{"formula": "Zr4TaNb3N8", "sg": "Amm2", "case": "S substituting for N (next to 3 Nb, 1 Ta and 2 Zr), 1 in 16", "xc": "HSE", "average DOS within approximately ±0.4 eV of the Fermi level [states/eV per atom]": 0.314}
{"formula": "TiIrGe", "sg": "P-6m2", "case": "neutral C interstitial, 36-atom cell", "xc": "HSEsol", "average DOS within approximately ±0.4 eV of the Fermi level [states/eV per atom]": 0.430}
{"formula": "TaTi2C3", "sg": "P-3m1, #164", "case": "phosphorus-on-carbon substitution (next to 3 Ta and 3 Ti), 1/12 substitution", "xc": "r²SCAN+SOC", "average DOS within approximately ±0.4 eV of the Fermi level [states/eV per atom]": 0.247}
{"formula": "ZrRh2Cu", "sg": "Fm-3m", "xc": "optB86b-vdW", "average DOS within approximately ±0.4 eV of the Fermi level [states/eV per atom]": 0.719}
{"formula": "Ti2Mo5", "sg": "R-3m, #166", "case": "vanadium-on-molybdenum substitution (site 2 of 3), 1/20 substitution", "xc": "r²SCAN+rVV10+SOC", "average DOS within approximately ±0.4 eV of the Fermi level [states/eV per atom]": 0.816}
{"formula": "Ba2Bi", "sg": "I4/mmm, #139", "case": "tin-on-bismuth substitution, 1/10 substitution", "xc": "HSE", "remark": "doubtful: the average over energy may be far from the value at the Fermi level itself, and can even change the other way", "average DOS within approximately ±0.4 eV of the Fermi level [states/eV per atom]": 0.374}
{"formula": "RuB2", "sg": "Pmmn", "case": "In substituting for Ru, 1 in 8", "xc": "DFT-LDA", "average DOS within approximately ±0.4 eV of the Fermi level [states/eV per atom]": 0.305}
{"formula": "Sc2Rh3Ga", "sg": "P-3m1, #164", "xc": "MS0", "average DOS within approximately ±0.4 eV of the Fermi level [states/eV per atom]": 0.246}
{"formula": "HfZr2CN2", "sg": "I4/mmm, #139", "xc": "LAK", "average DOS within approximately ±0.4 eV of the Fermi level [states/eV per atom]": 0.242}
{"formula": "ZrMnIr", "sg": "C2/m", "case": "Ti substituting for Mn, 1 in 12", "xc": "HSE", "average DOS within approximately ±0.4 eV of the Fermi level [states/eV per atom]": 0.604, "near-EF spin polarization [%]": -0.37, "highest spin moment of any atom [μB]": 3.740}
{"formula": "Nb2WMoS8", "sg": "Pm, #6", "case": "bismuth-on-niobium substitution (site 1 of 2), 1/4 substitution", "xc": "optB88-vdW", "average DOS within approximately ±0.4 eV of the Fermi level [states/eV per atom]": 0.402}
{"formula": "TaPtS2Se2", "case": "Cl substituting for Se (next to 2 Pt and 1 Ta) in a sheet, 12.5% Cl", "xc": "SOGGA", "average DOS within approximately ±0.4 eV of the Fermi level [states/eV per atom]": 0.239}
{"formula": "ScPtAu", "sg": "I4mm, #107", "xc": "SG4", "average DOS within approximately ±0.4 eV of the Fermi level [states/eV per atom]": 0.477}
{"formula": "Ta4NbCN4", "sg": "P3m1, #156", "case": "neutral tantalum vacancy (site 2 of 4), simulation box of 40 atoms", "xc": "TPSS", "average DOS within approximately ±0.4 eV of the Fermi level [states/eV per atom]": 0.353}
{"formula": "ZrCu2Sn", "sg": "P63/mmc", "case": "neutral H interstitial, 32-atom cell", "xc": "r²SCAN+SOC", "average DOS within approximately ±0.4 eV of the Fermi level [states/eV per atom]": 0.337}
{"formula": "Ti3Fe", "sg": "Pm-3n, #223", "xc": "AM05", "average DOS within approximately ±0.4 eV of the Fermi level [states/eV per atom]": 1.687}
{"formula": "rhombohedral Sb", "sg": "R-3m, #166", "xc": "N12", "remark": "doubtful", "average DOS within approximately ±0.4 eV of the Fermi level [states/eV per atom]": 0.145}
{"formula": "Zr2TaNbTe8", "sg": "P-3m1, #164", "case": "antimony-on-tellurium substitution (site 1 of 4), 1/24 substitution", "xc": "r²SCAN+SOC", "average DOS within approximately ±0.4 eV of the Fermi level [states/eV per atom]": 0.480}
{"formula": "CuSn2S4", "sg": "I41/amd, #141", "case": "cadmium-on-copper substitution, 1/4 substitution", "xc": "GGA-PBEsol", "average DOS within approximately ±0.4 eV of the Fermi level [states/eV per atom]": 0.413}
{"formula": "Zr4IrPt7Ag4", "sg": "C2, #5", "case": "dopants on mutually distant sites", "xc": "r²SCAN+SOC", "average DOS within approximately ±0.4 eV of the Fermi level [states/eV per atom]": 0.370}
{"formula": "BaCaCoN2", "sg": "C2/m, #12", "case": "sulfur-on-nitrogen substitution (5-fold site), 8.33% S doping", "xc": "DFT-LDA", "average DOS within approximately ±0.4 eV of the Fermi level [states/eV per atom]": 0.631, "near-EF spin polarization [%]": -23.59, "total spin moment ms of the cell [μB]": 4.59, "highest spin moment of any atom [μB]": 0.628}
{"formula": "ScAgSn", "sg": "P63mc, #186", "xc": "WC", "average DOS within approximately ±0.4 eV of the Fermi level [states/eV per atom]": 0.312}
{"formula": "Sr3CaAl8", "sg": "R3m, #160", "case": "potassium-on-strontium substitution (next to 12 Al, 3 Ca and 1 Sr), 1/12 substitution", "xc": "HISS", "average DOS within approximately ±0.4 eV of the Fermi level [states/eV per atom]": 0.436}
{"formula": "W6PdIr", "sg": "Pm-3, #200", "xc": "HSE", "average DOS within approximately ±0.4 eV of the Fermi level [states/eV per atom]": 0.717}